Simulation summary

Calculations on Zn<sub>3</sub>Pd<sub>2</sub>Zr in P4mm, tetragonal with PET-MAD-S 1.6 (machine-learned potential) yield a highest zone-centre vibration of the computed cell of 215.4 cm⁻¹. Calculations on ZB GaAs with GGA-PBEsol yield a highest zone-centre vibration of the computed cell of 262.8 cm⁻¹. Calculations on ZrHfO<sub>4</sub> in Pc, monoclinic with r2SCAN meta-GGA yield a highest zone-centre vibration of the computed cell of 733.6 cm⁻¹ and an energy of mixing from HfO2 and ZrO2 in the Pca21 structure of 0.166 meV/atom. Calculations on AgInGa4Te2S2Se4 in P2 with HSE06 hybrid DFT yield a highest zone-centre vibration of the computed cell of 321.9 cm⁻¹ and an energy of mixing from AgInGa4S4Se4 and AgInGa4Te4Se4 in the P-42m structure of -1.301 meV/atom. With HSE06 hybrid DFT, we obtain for ScAl4AgSe8 in R3m a highest zone-centre vibration of the computed cell of 378.4 cm⁻¹ and an energy of mixing from Sc5AgSe8 and Al5AgSe8 in the F-43m structure of 14.03 meV/atom. With MACE-MPA-0 (machine-learned potential), we obtain for GaAl<sub>2</sub>As<sub>3</sub> in R3, rhombohedral a highest zone-centre vibration of the computed cell of 326.4 cm⁻¹. Calculations on Cd<sub>5</sub>MgS<sub>4</sub>Se<sub>2</sub> in Cm, monoclinic with HSE06 hybrid DFT yield a highest zone-centre vibration of the computed cell of 319.1 cm⁻¹. With GGA-PBEsol, we obtain for LuF3 in P-3m1 (remark: doubtful: two programs disagree under PBEsol) a highest zone-centre vibration of the computed cell of 443.1 cm⁻¹.